DFT results

crystal & symmetry & case & experiment & functional & remark & result \\
\hline
NaCl-type MgSe & - & - & MgSe (zinc blende, F-43m): band gap = 4.05 eV (300 K) & an optimally tuned hybrid with spin-orbit coupling & - & calculated E_gap 3.18 eV \\
Y3Zr9Pt9Au3Sb16 & R3m, rhombohedral & - & - & HSE06 & - & calculated E_gap 0.25 eV \\
PbAuF5 & C2/c, monoclinic & - & - & r²SCAN+rVV10 & - & enthalpy of formation -1.79 eV per atom \\
CdBe4Te5 & P-4m2, tetragonal & - & - & r²SCAN+rVV10 & - & crystal density 5.29 g/cc; energy relative to the most stable decomposition products 34 meV per atom; energy of cohesion 3.36 eV per atom \\
cubic AlN & F-43m, cubic & - & band gap = 5.34 eV (zinc blende, indirect) & HSE06 & - & calculated E_gap 4.56 eV \\
HoNb3O6 & P6322, hexagonal & - & - & HSE06 & 4f levels left out & calculated Eg^dir 2.19 eV \\
CoZnIn2 & P42/mnm, tetragonal & - & - & HSE06 & - & calculated Eg^dir 0.51 eV \\
CaZnPt2O6 & Cmmm, orthorhombic & - & - & r²SCAN & - & bulk modulus K 190 GPa \\
MnV5O12 & P2/c & - & - & HSE06, on the structure from r²SCAN+U, of the electrons alone, at long wavelengths & - & refractive index (RI) 2.756; birefringence Δn 0.387 \\
LiVS2 & R3m & temperature: 300 & - & HSE06 & without scattering by spins & κL along the highest-κL direction (BTE, HSE06, 300 K) 11.14 W/mK; mean phonon thermal conductivity κph at room temperature for isotopically pure material (Boltzmann transport, HSE06) 8.18 W/mK; κph(300 K) along a from HSE06 Boltzmann transport calculations 11.14 W/mK; b-axis lattice thermal conductivity at room temperature (HSE06, phonon BTE) 11.14 W/mK; HSE06 lattice thermal conductivity κ_lat in the c direction at room temperature from the phonon Boltzmann equation 1.98 W/mK \\
PtSnTe & Pca21, orthorhombic & - & - & HSE06 & - & cell volume per atom 23.0 Å³/atom \\
ordered Cd0.5Zn0.5As2 & F222, orthorhombic & - & - & r²SCAN, on the structure from r²SCANh & - & optical relative permittivity at the r²SCAN level 13.13 \\
PbGe4Si3 & I-42m & - & - & r²SCAN+rVV10 & - & magnetic moment 0.00 Bohr magnetons per atom \\
NaSn6As7 & R-3, rhombohedral & - & - & r²SCAN & - & crystal density 6.32 g/cc; energy relative to the most stable decomposition products 67 meV per atom; energy of cohesion 3.00 eV per atom; density of states at the Fermi level 0.27 per eV per atom \\
PbTe & P63/mmc & - & PbTe (Fm-3m): shear modulus = 21.1 GPa (300 K, ultrasonic pulse-echo), Young's modulus = 54.1 GPa (300 K, from measured sound speeds, ultrasonic pulse-echo) & r²SCAN+rVV10 & - & shear modulus 25 GPa; Young's modulus of elasticity 62 GPa \\
ordered Cu2Cd0.5Zn0.5P8 & P-1, triclinic & - & - & r²SCAN+rVV10 & - & enthalpy of formation -0.15 eV per atom \\